DFT results

compound; symmetry; system; functional; result; observed
(100) monoclinic ScInO3 surface; C2/m; 11.5 Å thin film; DFT (PBEsol); calculated smallest direct gap 2.156 eV; -
(11-20) hexagonal ordered Ta0.5Nb0.5N surface; P-6m2; 4.4 Å thin film; DFT (PBE); "mean distance to the nearest neighbour 2.109 Å; distance between the film's outermost nuclei 2.795 Å; shortest distance between two atoms 2.050 Å"; -
tetragonal Sc2YN3; I4/mmm; -; SevenNet-l3i5 (machine-learned potential); bulk modulus 172 GPa; -
Cd2SeTe; Pmn21; Bi substituting for Te, 12.5% Bi; DFT (r2SCAN); "net spin moment of the cell 1 μB; largest spin moment on one atom 0.270 μB"; -
(010) monoclinic ordered NiGe0.5Si0.5 surface; P21/m; 6.8 Å thin film; RPBE; density of states within about 0.2 eV of the Fermi level 0.439 states/eV per atom; -
(010) ferroelectric NaNO2 surface; -; 5.4 Å thin film; DFT (PBEsol); calculated band gap 2.59 eV; bulk NaNO2 (Imm2): optical gap = 3.14 eV (single crystal, 298 K, approximate, optical absorption edge)
(110) orthorhombic SnWS2Te2 surface; Imm2; 16.1 Å thin film; PET-MAD-S 1.6 (machine-learned potential); surface energy 0.32 J/m2; -
rhombohedral Cr3TiCu2S8; R-3m; -; SevenNet-0 (machine-learned potential); volume 17.4 Å³/atom; -